First-principles data

DFT (PBE) predicts that the GeSiO4(010) surface (Cmmm, #65) (6.1 Å thick layer) has an E_vac − E_VBM of 8.09 eV. DFT (PBE) predicts that a neutral Se vacancy defect in Mo2SeTe3 (P3m1, #156) (simulation box of 24 atoms) has a calculated electronic gap between occupied and empty levels of 0.000 eV. r2SCAN+D4 predicts that a neutral N self-interstitial in Ga3AlN3As (P3m1, #156) (simulation box of 48 atoms) has an average DOS within approximately ±0.4 eV of the Fermi level of 0.090 states/eV per atom. DFT (PBE) gives LuNbO4 (P21) a V/N of 11.8 Å³/atom. DFT (PBEsol) predicts that the anatase titanium dioxide(110) surface (5.3 Å thick layer) has a calculated energy gap of 2.85 eV. In the lab, bulk TiO2 (anatase, I41/amd) shows a band gap of 3.2 eV. DFT (PBE) predicts that the rock salt yttrium bismuthide(001) surface (9.5 Å thick layer) has an average DOS within approximately ±0.2 eV of the Fermi level of 0.136 states/eV per atom. DFT (PBE) gives Mg6SiSn2 (Immm, #71) (remark: doubtful: it includes the strain energy of another functional's geometry) an E_f of -0.17 eV per atom. DFT (PBEsol) predicts that the NiCu(110) surface (Pm-3m, #221) (9.8 Å thick layer) has a mean distance to the closest neighbouring atom of 2.396 angstrom, a geometric slab thickness excluding atomic radii of 7.975 angstrom and a min. internuclear distance of 2.371 angstrom. PET-OMat-S (machine-learned potential) gives a neutral Fe vacancy defect in BaFe2Al9 (P6/mmm, #191) (24-atom supercell, referenced to the pure elements) a formation enthalpy of 1.43 eV. DFT-LDA predicts that the marcasite-type iron diphosphide(010) surface (Pnnm, #58) (8.4 Å thick layer) (remark: doubtful) has a calculated energy gap of 0.00 eV. As measured, bulk FeP2 (Pnnm) has a band gap of 0.37 eV. DFT (PBEsol) predicts that FeCoNi2 (P4mm) has a lowest Γ-point phonon frequency excluding acoustic modes (imaginary reported as negative) of 134.5 cm⁻¹. optB86b-vdW gives Pt2Mo-type VNi2 (remark: doubtful: it includes the strain energy of another functional's geometry) an E_f of -0.26 eV per atom. DFT (PBEsol) predicts that IrSn2 (Fm-3m, #225) has an average DOS within approximately ±0.2 eV of the Fermi level of 0.432 states/eV per atom and a mean magnitude of the group velocity on the Fermi surface of 7.653 10⁵ m/s. DFT-LDA gives neutral antisite In on the P sublattice in zinc blende indium phosphide (simulation box of 32 atoms) (remark: doubtful: the moment doesn't fit the electron count, so bands are partly filled on this k-mesh) a calculated electronic gap between occupied and empty levels of 0.000 eV. r2SCAN meta-GGA gives Bi substituting for Ge in Ta2W3Ge2Si8 (Fmm2) (25% Bi) a lattice parameter a of 4.652 angstrom, a unit-cell edge length b of 23.22 angstrom, a c-axis lattice parameter of 8.068 angstrom, an average bond length at the dopant site (10 nearest neighbors) of 2.747 angstrom and a change in average atomic volume of 2.650 %. PET-OMat-S (machine-learned potential) predicts that Co2Ag2SiGe3 (Pm, #6) (remark: doubtful: the cell and its end members may not have kept one structure) has a formation energy referenced to the Pmc21 phases of CoAgSi2 and CoAgGe2 of -6.906 meV/atom. DFT (PBEsol) predicts that the RuWO5(010) surface (Amm2, #38) (9.8 Å thick layer) has a work function Φ of 5.20 eV. DFT (PBE) predicts that the rock salt lead selenide(001) surface (9.1 Å thick layer) (remark: doubtful: it includes the strain energy of another functional's geometry) has a surface energy per unit area of 0.27 J/m^2. rev-vdW-DF2 predicts that GeSb2Te4 (GST124) (R3m, #160) has a lattice parameter a of 4.282 angstrom, a c-axis lattice parameter of 41.23 angstrom, a mass per unit volume of 6.289 g/cc, a mean distance to the closest neighbouring atom of 2.993 angstrom and an average layer-to-layer distance of 13.74 angstrom. When GeSb2Te4 (stable, layered, R-3m) is measured, the density is 6.467 g/cm³ (calculated from lattice parameters). DFT (PBEsol) predicts that a neutral P vacancy defect (next to 1 Al and 3 In) in In4AlP3As2 (Cm, #8) (simulation box of 30 atoms) (remark: doubtful) has a net spin magnetic moment per cell of 0.098 Bohr magnetons and a largest local spin magnetic moment μ_spin of 0.008 Bohr magnetons. DFT (PBEsol) predicts that a vanadium atom occupying a Ta lattice site in TaWSi4 (Cmmm, #65) (substituted fraction x = 1/6) has a substitution energy E_sub of -0.05 eV. rigid-ion Morse (force field) gives Al4GeO8 (C2/m, #12) a bulk modulus B0 of 201 GPa. rev-vdW-DF2 gives neutral antisite S on the W sublattice (site 4 of 4) in W4Se5S3 (Cm, #8) (simulation box of 24 atoms) a calculated largest spacing between adjacent energy levels near the Fermi level of 0.254 eV and a calculated electronic gap between occupied and empty levels of 0.000 eV. PET-OMat-S (machine-learned potential) gives CdHgSeTe (P3m1, #156) an E_f of -0.33 eV per atom.